Simulation summary

Formula & Space group & Case & Method & net magnetization [μ_B/atom] & expt. \\
\hline
As$_{2}$MnNb & No. 164 & (10$\bar{1}$0) surface, 6.2 Å film & GGA-PBE & 0.89 & - \\
B2 CoFe & No. 221 & - & LDA & 2.23 & saturation moment per atom = 2.5 μB (ordered CsCl type, 298 K, atomically ordered, approximate value) \\
Fe$_{3}$Ge$_{2}$Mo$_{3}$ & No. 47 & - & rSCAN & 0.93 & - \\
B$_{2}$CCeNi$_{2}$ & No. 139 & (1 0 0) surface, 5.4 Å film & rev-vdW-DF2 & 0.13 & - \\